First-principles data

ordered AlSb<sub>0.125</sub>As<sub>0.875</sub> (F-43m), Ti at an interstitial site (Ti<sub>i</sub>), an ordered alloy | DD-RSH-CAM | nearest-neighbour distance d<sub>NN</sub> of Ti (neighbour: Al), charge +2: 2.70 Å | nearest-neighbour distance d<sub>NN</sub> of Ti (neighbour: Al), charge +1: 2.65 Å